Simulation summary

According to r²SCAN + T-matrix and Boltzmann transport, the Ga$_{\mathrm{Al}}$ defect in wurtzite aluminum nitride (neutral point defects, number density 1·10²⁰ cm⁻³) (remark: this method missed its lab check) has a lattice thermal conductivity at 300 K (perpendicular to c) of 186 W/(m K) and a lattice thermal conductivity at 300 K (along c) of 181 W/(m K). According to HSE06 (partly with r²SCAN force constants) + T-matrix and Boltzmann transport, the Pt$_{\mathrm{Si}}$ defect in 4H-silicon carbide [P6$_3$mc, No. 186] (4H polytype, Si(h) site, q = +2, no phonon-carrier scattering, directionally averaged) (remark: the same calculation in r2SCAN missed its lab check on dopants that give free carriers; the defect's scattering is probably a little low; rough, as it's largely extrapolated to long waves; from a small supercell, whose images affect the defect strongly) has a lattice thermal conductivity at 300 K (1e21 defects/cm³) of 37.7 W/(m K). At the r²SCAN + T-matrix and Boltzmann transport level, the H$_{\mathrm{P}}$ defect in zinc-blende boron phosphide [F-43m, No. 216] (neutral, H relaxed off-center) (remark: this method missed its lab check) shows a lattice thermal conductivity at 300 K (1e17 defects/cm³) of 470 W/(m K), a lattice thermal conductivity at 300 K (1e18 defects/cm³) of 451 W/(m K), a lattice thermal conductivity at 300 K (1e19 defects/cm³) of 344 W/(m K), a lattice thermal conductivity at 300 K (1e20 defects/cm³) of 153 W/(m K) and a lattice thermal conductivity at 300 K (1e21 defects/cm³) of 49.7 W/(m K). At the r²SCAN + T-matrix and Boltzmann transport level, the As$_{\mathrm{Ga}}$ defect in wurtzite gallium nitride [P6$_3$mc, No. 186] (charge state +2, free-carrier scattering neglected, defect concentration 1 × 10²⁰ cm⁻³, directionally averaged) (remark: this method missed its lab check on dopants that give free carriers) shows a lattice thermal conductivity at 300 K (with only the defect's mass change) of 238 W/(m K). At the HSE06 (partly with r²SCAN force constants) + T-matrix and Boltzmann transport level, the C$_{\mathrm{O}}$ defect in magnesium oxide [Fm-3m, No. 225] (q = -2, n$_{def}$ = 1 × 10²⁰ cm⁻³, no scattering by free carriers) (remark: the same calculation in r2SCAN missed its lab check on dopants that give free carriers; the defect's scattering is probably a little low) shows a lattice thermal conductivity at 300 K (with only the defect's force-constant change) of 46.3 W/(m K). At the r²SCAN + T-matrix and Boltzmann transport level, the W$_{\mathrm{In}}$ defect in bixbyite indium oxide (C2 site of the In sublattice, net charge +3, 1x10^20 defects per cm^3, ignoring scattering by free electrons and holes) (remark: this method missed its lab check on dopants that give free carriers) shows a lattice thermal conductivity at 300 K (with only the defect's mass change) of 12.8 W/(m K). According to r²SCAN + T-matrix and Boltzmann transport, V on Ge's site in diamond-cubic Ge [Fd-3m] (charge -1, 2 unpaired electrons, no free-carrier scattering, 1e20 defects/cm³) (remark: this method missed its lab check on dopants that give free carriers; leaves out scattering by the defect's spin or reorientation) has a lattice thermal conductivity at 300 K (free paths limited by boundaries to 20 nm) of 6.98 W/(m K), a lattice thermal conductivity at 300 K (free paths limited by boundaries to 100 nm) of 13.5 W/(m K) and a lattice thermal conductivity at 300 K (free paths limited by boundaries to 1000 nm) of 22.6 W/(m K). At the HSE06 (partly with r²SCAN force constants) + T-matrix and Boltzmann transport level, interstitial Ni in C [Fd-3m] (neutral, 1e20 defects/cm³) (remark: the same calculation in r2SCAN missed its lab check; from a small supercell, whose images affect the defect strongly; rough, as an atom is too loosely held to be harmonic) shows a lattice thermal conductivity at 300 K (free paths limited by boundaries to 20 nm) of 59.5 W/(m K), a lattice thermal conductivity at 300 K (free paths limited by boundaries to 100 nm) of 146 W/(m K) and a lattice thermal conductivity at 300 K (free paths limited by boundaries to 1000 nm) of 249 W/(m K). At the PBEsol (partly with r²SCAN force constants) + T-matrix and Boltzmann transport level, the P$_{\mathrm{O}}$ defect in α-gallium oxide [R-3c, No. 167] (charge state -1, free-carrier scattering neglected, defect concentration 1 × 10²⁰ cm⁻³, directionally averaged) (remark: the same calculation in r2SCAN missed its lab check on dopants that give free carriers; the defect's scattering is probably a little low) shows a lattice thermal conductivity at 300 K (free paths limited by boundaries to 20 nm) of 4.90 W/(m K), a lattice thermal conductivity at 300 K (free paths limited by boundaries to 100 nm) of 7.06 W/(m K) and a lattice thermal conductivity at 300 K (free paths limited by boundaries to 1000 nm) of 10.1 W/(m K). At the r²SCAN + T-matrix and Boltzmann transport level, the N$_{\mathrm{i}}$ defect in sapphire (alumina) (q = -3, n$_{def}$ = 1 × 10²⁰ cm⁻³, no scattering by free carriers) (remark: this method missed its lab check on dopants that give free carriers; the defect's scattering is probably a little low) shows a lattice thermal conductivity at 300 K (perpendicular to c) of 28.3 W/(m K) and a lattice thermal conductivity at 300 K (along c) of 28.5 W/(m K). At the PBEsol (partly with r²SCAN force constants) + T-matrix and Boltzmann transport level, the N$_{\mathrm{As}}$ defect in zinc-blende indium arsenide [F-43m, No. 216] (charge-neutral) (remark: the same calculation in r2SCAN missed its lab check; the host's gap nearly or wholly closes in this functional) shows a lattice thermal conductivity at 300 K (1e17 defects/cm³) of 20.8 W/(m K), a lattice thermal conductivity at 300 K (1e18 defects/cm³) of 20.7 W/(m K), a lattice thermal conductivity at 300 K (1e19 defects/cm³) of 19.9 W/(m K), a lattice thermal conductivity at 300 K (1e20 defects/cm³) of 15.7 W/(m K) and a lattice thermal conductivity at 300 K (1e21 defects/cm³) of 8.69 W/(m K). According to HSE06 (partly with r²SCAN force constants) + T-matrix and Boltzmann transport, the Cl$_{\mathrm{As}}$ defect in zinc-blende gallium arsenide (neutral, Cl relaxed off-center, defect concentration 1 × 10²⁰ cm⁻³) (remark: the same calculation in r2SCAN missed its lab check; rough, as an atom is too loosely held to be harmonic) has a lattice thermal conductivity at 300 K (with only the defect's mass change) of 42.3 W/(m K) and a lattice thermal conductivity at 300 K (with only the defect's force-constant change) of 13.2 W/(m K). According to r²SCAN + T-matrix and Boltzmann transport, the Be$_{\mathrm{In}}$ defect in indium gallium zinc oxide [R3m, No. 160] (ordered structure, charge state -1, off-center Be, free-carrier scattering neglected, directionally averaged) (remark: this method missed its lab check on dopants that give free carriers; the defect's scattering is probably a little low; the real, disordered material conducts heat much less well) has a lattice thermal conductivity at 300 K (1e17 defects/cm³) of 24.8 W/(m K), a lattice thermal conductivity at 300 K (1e18 defects/cm³) of 24.7 W/(m K), a lattice thermal conductivity at 300 K (1e19 defects/cm³) of 24.1 W/(m K), a lattice thermal conductivity at 300 K (1e20 defects/cm³) of 20.5 W/(m K) and a lattice thermal conductivity at 300 K (1e21 defects/cm³) of 11.9 W/(m K). According to PBEsol (partly with r²SCAN force constants) + T-matrix and Boltzmann transport, interstitial Zn in BN [F-43m] (charge +2, no free-carrier scattering) (remark: the same calculation in r2SCAN missed its lab check on dopants that give free carriers; the defect's scattering is probably a little low; rough, as it's largely extrapolated to long waves; from a small supercell, whose images affect the defect strongly) has a lattice thermal conductivity at 300 K (1e21 defects/cm³) of 76.7 W/(m K). At the PBEsol (partly with r²SCAN force constants) + T-matrix and Boltzmann transport level, the Zn$_{\mathrm{Cd}}$ defect in zinc-blende cadmium telluride [F-43m, No. 216] (neutral point defects, number density 1·10²⁰ cm⁻³) (remark: the same calculation in r2SCAN missed its lab check; a lower structure may have been missed; this charge state may not be the stable one) shows a lattice thermal conductivity at 300 K (free paths limited by boundaries to 20 nm) of 1.30 W/(m K), a lattice thermal conductivity at 300 K (free paths limited by boundaries to 100 nm) of 2.40 W/(m K) and a lattice thermal conductivity at 300 K (free paths limited by boundaries to 1000 nm) of 4.19 W/(m K). At the PBEsol (partly with r²SCAN force constants) + T-matrix and Boltzmann transport level, the C$_{\mathrm{Be}}$ defect in α-beryllium oxide (q = -4, C relaxed into a vacancy–C_i-like complex, phonon–electron scattering omitted, n$_{def}$ = 1 × 10^20 cm^-3, directional avg.) (remark: the same calculation in r2SCAN missed its lab check on dopants that give free carriers; the defect's scattering is probably a little low) shows a lattice thermal conductivity at 300 K (free paths limited by boundaries to 20 nm) of 31.1 W/(m K), a lattice thermal conductivity at 300 K (free paths limited by boundaries to 100 nm) of 51.2 W/(m K) and a lattice thermal conductivity at 300 K (free paths limited by boundaries to 1000 nm) of 71.2 W/(m K). At the PBEsol (partly with r²SCAN force constants) + T-matrix and Boltzmann transport level, the La$_{\mathrm{In}}$ defect in zinc-blende indium phosphide [F-43m, No. 216] (charge-neutral) (remark: the same calculation in r2SCAN missed its lab check; from a small supercell, whose images affect the defect strongly) shows a lattice thermal conductivity at 300 K (1e17 defects/cm³) of 50.4 W/(m K), a lattice thermal conductivity at 300 K (1e18 defects/cm³) of 45.9 W/(m K), a lattice thermal conductivity at 300 K (1e19 defects/cm³) of 32.1 W/(m K), a lattice thermal conductivity at 300 K (1e20 defects/cm³) of 16.4 W/(m K) and a lattice thermal conductivity at 300 K (1e21 defects/cm³) of 6.79 W/(m K). At the HSE06 (partly with r²SCAN force constants) + T-matrix and Boltzmann transport level, the Ga$_{\mathrm{Al}}$ defect in zinc-blende aluminum arsenide (neutral point defects, number density 1·10²⁰ cm⁻³) (remark: the same calculation in r2SCAN missed its lab check) shows a lattice thermal conductivity at 300 K (with only the defect's mass change) of 63.6 W/(m K) and a lattice thermal conductivity at 300 K (with only the defect's force-constant change) of 97.8 W/(m K).